Calculated properties

* RbSe (Immm): LDA (remark: doubtful: it includes the strain energy of another functional's geometry) ΔEf -0.89 eV atom⁻¹
* Ba4Au4BiSb3 (P-43m): SevenNet-0 (machine-learned potential) ΔEf -0.75 eV atom⁻¹
* In8P3As4Sb (Pm): PET-OMAD-S (machine-learned potential) ΔEf -0.17 eV atom⁻¹
* PbAl4 (I4/m): SOGGA ΔEf 0.21 eV atom⁻¹